We ran r2SCAN on monoclinic Ba4GdPd3O12 in C2/m and found that its Gd local moment is 6.79 μB.

We ran r2SCAN+U+rVV10 on monoclinic KMnICl2 in P21/m and found that its first-neighbor distance r(Mn–Cl) is 2.33 angstrom, its first-neighbor distance r(Mn–I) is 2.72 angstrom and its first-neighbor distance r(K–Cl) is 3.10 angstrom.

When ScV2O6 in Cm is calculated with r2SCAN+U, the valence band edge splitting ΔEv between spin channels is 2.15 eV and the onset of opposite-spin states above the bottom of the conduction band is 0.07 eV.

When orthorhombic Ba2TbInS5 in Cmc21 is calculated with r2SCAN+rVV10, the volume per atom is 26.6 Å³ per atom.

When orthorhombic Cu2AuZn in Pmm2 is calculated with r2SCAN, the first-neighbor distance r(Cu–Zn) is 2.51 angstrom, the shortest Cu–Cu distance is 2.54 angstrom and the first-neighbor distance r(Cu–Au) is 2.70 angstrom.

We ran r2SCAN on orthorhombic Ca(OH)F in Pmn21 and found that its hole effective mass along [100] is 2.2 m₀, its c-axis hole effective mass is 14 m₀ and its hole effective mass along [010] is 50 m₀.

We ran r2SCAN on orthorhombic Pb2PtO6 in Pnnm and found that its m*_DOS (electrons) is 0.68 m₀, its effective density of states in the conduction band at 300 K is 1.4e+19 cm⁻³, its energy offset of the second conduction band from the first is 1.37 eV, its mh* is 3.1 m₀, its DOS effective mass m*_DOS (holes) is 5.2 m₀ and its valence-band effective DOS at 300 K is 3e+20 cm⁻³.

We ran r2SCAN+rVV10 on K2AgYbCl6 in R-3m and found that its m*_DOS (electrons) is 5.2 m₀, its effective density of states in the conduction band at 300 K is 3e+20 cm⁻³, its ΔE to next CB (same spin) is 3.98 eV, its mh* is 1.1 m₀, its DOS effective mass m*_DOS (holes) is 5.7 m₀ and its valence-band effective DOS at 300 K is 3.4e+20 cm⁻³.

When monoclinic BaMoF5 in C2/c is calculated with r2SCAN+U, the bulk/shear modulus ratio is 3.39, the longitudinal sound velocity vL is 4.39 km s⁻¹, the transverse elastic wave velocity vt is 2.02 km s⁻¹, the average sound velocity is 2.28 km s⁻¹, the T_Debye is 251 K and the minimum lattice thermal conductivity is 0.65 W/m·K.

We ran r2SCAN+rVV10 on monoclinic Tl2ScPaTe4 in P2/m and found that its volume per atom is 32.8 Å³ per atom.

When orthorhombic Rb2MoF7 in Pmn21 is calculated with r2SCAN+U, the c-axis hole effective mass is 12 m₀ and the hole effective mass along [100] is 19 m₀.

When hexagonal Y3Pd2AuIn3 in P-62m is calculated with r2SCAN, the first-neighbor distance r(Au–In) is 2.83 angstrom, the first-neighbor distance r(Pd–In) is 2.87 angstrom and the first-neighbor distance r(Y–Pd) is 3.03 angstrom.